DFT results

We ran PET-OMat-S (machine-learned potential) on ZnCuCr4Se8 (space group F-43m) and found that its ΔH_mix relative to CuCr₂Se₄ (Fd3̄m) and ZnCr₂Se₄ (Fd3̄m) is -2.183 meV per atom.